First-principles data

crystal	space group	case	functional	result
hexagonal Co3Cu	No. 187	+1.6% equibiaxial strain in (0001), other strain components zero	PET-OMat-S (machine-learned potential)	energy difference ΔE with respect to the unstrained lattice 7.217 meV per atom; average in-plane stress (tensile positive) 6.281 GPa
trigonal BaMgAg2V2O8	No. 147	[0001] axis strained uniaxially by -0.8%	GGA-PBEsol	energy difference ΔE with respect to the unstrained lattice 0.374 meV per atom; applied uniaxial stress (σ > 0 for tension) -0.705 GPa
hexagonal InPbSb	No. 186	biaxial ε_∥ = +1.5%, (0001) plane	r²SCAN	energy difference ΔE with respect to the unstrained lattice 2.767 meV per atom; average in-plane stress (tensile positive) 0.864 GPa
cubic MnFeRhGe	No. 216	-2.4% equibiaxial strain in (111), other strain components zero	PET-OMat-S (machine-learned potential)	energy difference ΔE with respect to the unstrained lattice 22.36 meV per atom; average in-plane stress (tensile positive) -12.76 GPa